| Crystal | Case | Theory | Remark | Mean energy of the lowest Zr d level in the conduction band (above the valence band edge) [eV] | Bottom of the lowest Zr d level in the conduction band (above the valence band edge) [eV] | Top of the lowest Zr d level in the conduction band (above the valence band edge) [eV] | Filling of the lowest Zr d level in the conduction band [%] | Share on Zr of the lowest Zr d level in the conduction band [%] |
|---|---|---|---|---|---|---|---|---|
| Zr-substituted R3m InGaZnO4 (In-site fraction 6.25%, dopant density 7.7×10²⁰ cm⁻³) | crystal with Ga and Zn in separate layers, periodic array of neutral dopants, at the undoped r2SCAN lattice, no spin-orbit coupling | LAK on r2SCAN geometries | not checked against measurements | 4.41 | 4.27 | 4.54 | 0.0 | 61 |